DFT results

Calculations on a vacancy on the Si site near the SiO2-on-4H-SiC(11-20) interface (in 4H-SiC, 3.8 Å from interface 1, site coordinated by 4 C) with DFT-HSE06 (remark: one site in one model; the defect moves or rebonds away from this site; this method missed its lab check) yield a (+1/0) charge transition level above the VBM of amorphous SiO2 of 4.41 eV, a conduction band minimum of amorphous SiO2 minus the (+1/0) charge transition level of 3.06 eV, a position of the 0/-1 charge transition level relative to the valence-band maximum of 4H-SiC of 2.17 eV, an energy of the 4H-SiC CBM above the 0/-1 transition level of 0.96 eV, a (0/-1) charge transition level above the VBM of amorphous SiO2 of 4.56 eV and a conduction band minimum of amorphous SiO2 minus the (0/-1) charge transition level of 2.91 eV. With DD-PBE0, we obtain for molecular O2 at an interstitial site in a-Ga2O3 (mean over sites next to voids) (remark: a learned potential made the glass; not checked against measurements; only 4 of 8 sites gave a value; it may sooner change its charge at most sites; a lower hop is often missed; one hop doesn't show how mobile it is; the sites that gave a value needn't be typical) a minimum activation energy for a single O2 diffusion jump in the 0 charge state of 2.85 eV. With r²SCAN on HSE06 geometries, we obtain for Be on Si's site next to S on C's site in 4H-SiC (P63mc) (4H polytype, charge +1, spin 1/2, on the hexagonal site of Si and the quasi-cubic site of C, about C1 symmetry, nucleus: Si with 4 C at 1.87 to 1.90 Å, 1.87 Å from the atom with the most spin) (remark: the isotropic part lacks core polarization) an isotropic part of the ²⁹Si hyperfine tensor of 22.6 MHz and a ²⁹Si anisotropic hyperfine parameter b (with A∥ = a + 2b) of -1.41 MHz. With r²SCAN+rVV10 on r²SCAN geometries, we obtain for a single interstitial Mo atom in a-Y2Si2O7 (charge q = 0, average of all cells) (remark: not checked against measurements; a learned potential made the glass; a lower path may be missing) a migration energy barrier to a distance of 10 Å, referenced to the lowest site of 3.01 eV.